First-principles data

[G0W0@ωB97X-D3(BJ)//ωB97X-D3(BJ)] gaseous Se(NH2)(OtBu), name: amido(tert-butoxo)selenium (remark: not checked against measurements): binding energy of occupied level 15 (counted from the highest, with levels of like energy grouped) = 21.4 eV, binding energy of occupied level 16 (counted from the highest, with levels of like energy grouped) = 22.6 eV, binding energy of occupied level 17 (counted from the highest, with levels of like energy grouped) = 25.1 eV, binding energy of occupied level 18 (counted from the highest, with levels of like energy grouped) = 27.5 eV, binding energy of occupied level 19 (counted from the highest, with levels of like energy grouped) = 30.8 eV